Mo2N (No. 141) / DFT (PBEsol) / density of states within about 0.2 eV of the Fermi level: 0.688 states/eV per atom
Mo2Nb2CN3 (I4/mmm), at 10 GPa / SCAN / density of states within about 0.2 eV of the Fermi level: 0.540 states/eV per atom
NiCoGe2 (No. 26), +3.38% shear strain between [100] and [010] / DFT (PBE) / density of states within about 0.2 eV of the Fermi level: 0.366 states/eV per atom / energy relative to the unstrained cell: 3.933 meV/atom / shear stress: 2.739 GPa
TiHf4C2N3 (No. 160), +1.5% uniaxial strain along [0001], other dimensions held / rSCAN / density of states within about 0.2 eV of the Fermi level: 0.253 states/eV per atom